| Formula | Symmetry | Case | Functional | Remark | Result |
|---|---|---|---|---|---|
| Si-terminated ZrSi2(021) surface with an adsorbed layer of atomic bromine (lattice constants c < a < b) | - | A = 0.92 nm² | harmonic free energies on r2SCAN+rVV10//rev-vdW-DF2 | not checked against measurements; rough, and ignores reactions; a lower bound, as no denser layer was counted | equilibrium coverage (200 °C, under 10 Pa of Br2) 9.8 per nm²; equilibrium coverage (300 °C, under 10 Pa of Br2) 9.8 per nm²; equilibrium coverage (400 °C, under 10 Pa of Br2) 9.8 per nm² |
| Ir(111), with a quarter layer of O in fcc hollows (2×2) | - | C atom (bonded to 2 H and 2 C; one of 2 alike) of intact adsorbed BuSH, coverage 0.98 per nm² | r2SCAN ΔSCF on r2SCAN+rVV10 geometries | not checked against measurements | initial-state part of the C 1s shift (relative to C bonded to 2 H and 2 C in gaseous BuSH, 1.52 and 1.53 Å from its heavy neighbours, after adding the adsorbate-free surface's work function) 0.91 eV |
| silver at the Σ5 (001) twist grain boundary in body-centered cubic molybdenum | - | 0.99 nm² per solute atom | PBEsol | the same calculation in r2SCAN missed its lab check | segregation energy from a substitutional site in bulk Mo (negative if bound) (most stable site) -0.87 eV |
| La2CuGe6 | Amm2 | r2SCAN structure, axes b < a < c | PBEsol | - | mean Fermi velocity 6.56 ×10⁵ m/s |